Simulation summary

gas-phase reaction e + IrH(CO)2 → Ir(CO)2 + H⁺ + 2e by B2GP-PLYP-D3(BJ)//ωB97X-D3(BJ) (remark: not checked against measurements; includes a large, rough spin-orbit shift) => thermochemical reaction threshold ΔE(0 K) 16.34 eV
gas-phase dissociative electron attachment e⁻ + AlMeF2 → AlF2⁻ + CH3 by CCSD(T)//ωB97X-D3(BJ) (remark: not checked against measurements) => thermochemical reaction threshold ΔE(0 K) 1.63 eV
gas-phase reaction e + ZrCl(NH2)2 → Zr(NH2)2 + Cl⁺ + 2e by B2GP-PLYP-D3(BJ)//ωB97X-D3(BJ) (remark: not checked against measurements; a ground state's spin is unsure) => thermochemical reaction threshold ΔE(0 K) 18.44 eV
gas-phase ion-pair formation e⁻ + BuPO3H2 → CH3CHCH2CH2P(O)(OH)2⁺ (rearranged) + H⁻ + e⁻, parent molecule: butylphosphonic acid by r2SCAN-D4//ωB97X-D3(BJ) (remark: not checked against measurements) => thermochemical reaction threshold ΔE(0 K) 9.03 eV